First-principles data

| crystal | space group | system | functional | remark | result |
|---|---|---|---|---|---|
| parallel heterobilayer of MgCl₂ on SnS₂ with AbC AbC stacking | - | sites labeled bottom to top, uppercase for anions and lowercase for cations, strained to the same lattice parameter | HSE06 on r2SCAN+rVV10 geometries | not checked against measurements | valence band maximum relative to the vacuum above (at 0.28 of the way from Γ to M) -7.301 eV; share of the valence band maximum on layer 1 from the bottom 100 %; share of the valence band maximum on layer 2 from the bottom 0.00 %; conduction band minimum relative to the vacuum above (at M) -4.837 eV; share of the conduction band minimum on layer 1 from the bottom 99 %; share of the conduction band minimum on layer 2 from the bottom 1 % |
| F_O in amorphous In-Ga-Zn-O (In:Ga:Zn = 2:3:1) | - | on the oxygen site formerly bound to gallium at 1.86 Å, zinc at 2.05 Å and indium at 2.10 and 2.30 Å, Fermi energy at the conduction band edge, with respect to ½F₂ and ½O₂ | HISS | a learned potential made the glass; not checked against measurements; one site in one model | formation energy (charge +1) -0.55 eV |
| cubic cobalt disilicide (CoSi₂) | Fm-3m, No. 225 | chemical (antisite) disorder, chemical long-range order 0.50 (1 ordered, 0 random), spin-polarized from a ferromagnetic start | PBEsol | the lattice partly rebuilt itself on relaxing; a cell changed shape, which a film might not allow; not fully relaxed | shortest distance from Co to the nearest Co 2.24 Å; shortest distance from Co to the nearest Si 2.10 Å; shortest distance from Si to the nearest Si 2.29 Å |
| AlAs (F-43m) with Ge on 6.25% of the As sites (1.4×10²¹ cm⁻³) | - | periodic array of neutral dopants, at the undoped r2SCAN lattice, no spin-orbit coupling | TASK on r2SCAN geometries | not checked against measurements | Fermi level below the valence band edge (undoped host with as many holes in jellium) 0.231 eV |
| bare TiN(100) | - | surface N atom (bonded to 5 Ti, and to Si of the adsorbate; 0.1 Å above the adsorbate-free surface's top heavy atom) beside the adsorbed product of the step SiCl3* → SiCl2* + Cl* (earlier: Si2Cl6 dissociates at its bond to SiCl3; SiCl3 = trichlorosilyl), coverage 0.86 per nm² | r2SCAN+rVV10 | the program warned about the relaxation's electronic state; the product may have lower forms | shortest bond length N-Ti 2.18 Å; longest bond length N-Ti 2.31 Å; bond length N-Si (to the adsorbate) 1.82 Å |
| cubic niobium carbide (NbC) | Fm-3m, No. 225 | vacancy-mediated migration of vanadium, on the Nb sublattice, in a pair with one Nb vacancy | optB86b-vdW on r2SCAN geometries | not checked against measurements; activation energies built on it missed their lab check | migration barrier (in all three dimensions) 4.64 eV; top of the highest hop in which the guest moves (above the lowest guest-vacancy pair) 3.81 eV |
| initially bare Al(100), after adsorbing 0.8 I per nm² | - | 1.27 nm² cell | r2SCAN+rVV10 | from a provisional projection | mean I-Al ICOHP (added I bonded to 2 Al) -2.93 eV; mean I-Al bond order ICOBI (added I bonded to 2 Al) 0.50 |
| the reaction Al(CH3CH(CH2)CH3)2(Cp)* → Al(CH3CH(CH2)CH3)2* + (Cp)* on Al/Ru-terminated RuAl(110) | - | - | rev-vdW-DF2 | this method missed its lab check | energy of the transition state relative to the gas-phase reactant -3.12 eV |
| missing oxygen atom in amorphous In-Ga oxide with an In-to-Ga atomic ratio of 1:2 | - | 180-atom supercell, sample 4 | HISS + transition-state theory with r2SCAN prefactors | a learned potential made the glass; not checked against measurements; corrected for the glass's own relaxation | log10 of the defect's diffusivity in cm²/s (charge +2, at 100 °C) -24.1; log10 of the defect's diffusivity in cm²/s (charge +2, at 200 °C) -19.3; log10 of the defect's diffusivity in cm²/s (charge +2, at 300 °C) -16.2; log10 of the defect's diffusivity in cm²/s (charge +2, at 400 °C) -13.9 |
| indium zinc oxide (amorphous, 1 In per 1 Zn) | - | Zn atom (neighbours O at 1.90, 1.92 and 2.01 Å; H at 1.66 Å; nearest metal Zn at 2.98 Å; 1.66 Å from the defect) at an O vacancy holding two H (charge +2; as one H on metal and a hydroxyl; the missing O was bonded to 3 In and 1 Zn; nearest metals Zn at 1.8 Å, In at 2.2 Å, In at 2.3 Å, In at 2.8 Å and In at 3.0 Å) | LAK ΔSCF on r2SCAN geometries | not checked against measurements; a learned potential made the glass; without the cell's charged background, about 0.2 eV higher per unit of positive charge | core-level Zn 2p binding-energy shift (relative to its element's mean in the defect-free film) 0.92 eV |
| atomic H adsorbed on Si-terminated NbSi2(10-12) precovered with 11.7 O per nm² | - | 1.53 nm² cell | rev-vdW-DF2 | the surface itself rearranges; the layer has a lower arrangement that the search missed; may include a further rebuilding of the surface | net Bader charge on the adsorbate -0.61 e; work function change on adsorption 0.00 eV; highest harmonic wavenumber of the adsorbate 1317 cm-1 |
| Al(CH3)3 adsorbed on Al-terminated θ-CuAl2(001) precovered with 6.8 I per nm² | - | 1.46 nm² cell | r2SCAN+rVV10//rev-vdW-DF2 | the same calculation in rev-vdW-DF2 missed its lab check on clean surfaces; the surface itself rearranges | adsorption energy (negative if bound) -0.55 eV |
| cubic gold (Au) | Fm-3m, No. 225 | boron interstitial (Bᵢ), energetically preferred site, B with 6 neighboring Au | r²SCAN | rough, from a coarse k-mesh | relaxation volume 8.9 Å³ |
| (0001)-oriented wurtzite-type Zn₀.₆₇Mg₀.₃₃O between Ru(0001) electrodes at zero bias | - | 8 cation planes thick, ordered alloy with zigzag chains of the rarer cation, hcp Ru strained to fit the film, abrupt single-domain model, planes counted from the interface that the polarization points away from | r2SCAN+rVV10 | not checked against measurements | density of states at the Fermi level in cation plane 1 0.017 per eV per cation; density of states at the Fermi level in cation plane 2 0.0016 per eV per cation; density of states at the Fermi level in cation plane 3 0.00042 per eV per cation; density of states at the Fermi level in cation plane 4 0.00014 per eV per cation; density of states at the Fermi level in cation plane 5 9.4e-05 per eV per cation; density of states at the Fermi level in cation plane 6 0.00039 per eV per cation |
| indium gallium oxide (amorphous, 1 In per 1 Ga) | - | In atom (bonded to 5 O; 3.39 Å from the defect) at an O vacancy holding one H (charge +1; as H on metal; the missing O was bonded to 2 In and 2 Ga; nearest metals Ga at 1.6 Å, In at 2.2 Å, In at 2.3 Å, Ga at 2.6 Å and Ga at 3.6 Å) | LAK on r2SCAN geometries | such values missed their lab check, which had only other elements; a learned potential made the glass | quadrupole coupling C_Q of ¹¹⁵In 345 MHz |
| proton bound to O at the head-to-tail 90° domain wall on (011) in polar orthorhombic (Pca21) Hf0.5Zr0.5O2 | - | a twin that exchanges b and c, by the operation (a,c,b), cations ordered in planes that alternate along a, charge +1, defect at (0.25, 0.75, 0.75) of the non-polar parent's cell, 3-fold O site, one defect per 75 Å² of wall, wall moving with oxygen staying in its cation tetrahedron | HSE06 on r2SCAN+rVV10 geometries | not checked against measurements | barrier for the same area of wall without the defect 0.041 eV |
| amorphous In-Ga-Zn-O (In:Ga:Zn = 1:1:2) | - | O atom (bonded to 2 Ga and 1 Zn; 3.97 Å from the defect) at interstitial H (charge -1; as H on metal; nearest metals Zn at 1.6 Å, Ga at 1.7 Å, Ga at 3.5 Å, In at 3.5 Å and In at 3.6 Å) | r²SCAN | such values missed their lab check; a learned potential made the glass; usually not the lowest form at this charge | quadrupole coupling C_Q of ¹⁷O 4.83 MHz; field-gradient asymmetry η 0.43 |
| GaF3(01-12) at its sixfold site | - | reaction Ga* + 3 F* + 3 H(Me2amd)(g) → Ga vacancy + Ga(Me2amd)3(g) + 3 HF(g) (Me2amd = N,N'-dimethylacetamidinate) at a top Ga atom (originally bonded to 6 F), 2.01 nm² cell | HSE06-D3(BJ)//r2SCAN+rVV10 | r2SCAN+rVV10 missed its lab check on which materials etch | overall reaction energy per atom removed 4.07 eV |
| 4H-silicon carbide | - | pair made of substitutional aluminum on the silicon site and substitutional vanadium on the silicon site, 4H polytype, charge -1, spin 1/2, on the hexagonal site of Si and the quasi-cubic site of Si, about Cs symmetry, nucleus: Al with 4 C at 1.97 to 2.00 Å, part of the defect, 3.09 Å from the atom with the most spin | HSE06 | the isotropic part lacks core polarization | isotropic ²⁷Al hyperfine coupling a -1.91 MHz; axial ²⁷Al hyperfine coupling b (A∥ = a + 2b) -0.70 MHz |
| ferroelectric orthorhombic hafnium oxide | - | silicon-tantalum pair (Si_Hf–Ta_Hf), charge-state-specific ground-state geometry | r²SCAN | not checked against measurements | relaxation volume (charge -1, Fermi level at the valence band top) 2.4 Å³; relaxation volume (charge -1, Fermi level at the conduction band bottom) 0.7 Å³; slope of the formation energy with tensile biaxial strain in the (001) plane (charge -1, Fermi level at the valence band top) -152 meV/%; slope of the formation energy with tensile strain under uniaxial stress along [100] (charge -1, Fermi level at the valence band top) -57 meV/% |
| amorphous In-Ga-Zn-O (In:Ga:Zn = 1:3:6) | - | O atom (bonded to 1 Ga and 3 Zn; 3.09 Å from the defect) (the lower in shift of 2 such) at an O vacancy (charge 0; the missing O was bonded to 1 Ga and 3 Zn; nearest metals Zn at 1.4 Å, Ga at 1.6 Å, Zn at 2.4 Å, Zn at 2.6 Å and Zn at 3.3 Å) | r²SCAN | not checked against measurements; a learned potential made the glass; includes a lasting rearrangement of the glass; with the core hole its sign may differ | initial-state O 1s binding-energy shift (relative to its element's mean in the defect-free film) -0.26 eV; initial-state O 1s binding-energy shift (relative to the same atom without the defect) -0.33 eV |
| polar orthorhombic (Pca21) Hf0.75Zr0.25O2 with Ca on 3.12% of the cation sites and compensating vacancies on 1.56% of the O sites | - | stress-free, one quasi-random Hf23Zr8CaO63 cell, uniform polarization reversal with the polar and spacer layers swapping roles | r²SCAN | not checked against measurements | energy of the reversed state relative to the start, with the dopants left in place 17.3 meV per formula unit; spontaneous polarization (half the charge switched along c) 47.7 μC/cm² |
| zinc-blende ZnS | - | substitutional phosphorus on the sulfur site (P_S), charge -1, Td symmetry, local vibrational mode: the highest of 2, 3-fold degenerate | PBEsol at r2SCAN's lattice | - | harmonic wavenumber (64-site cell, one k-point) 384 cm-1 |
| bilayer of BiTeCl (Te-Bi-Cl from the bottom) on BiTeCl (Cl-Bi-Te from the bottom) in AcB CaB stacking | - | stacking listed bottom to top, anions in uppercase | HSE06 on r2SCAN+rVV10 geometries | not checked against measurements | calculated band gap 1.88 eV |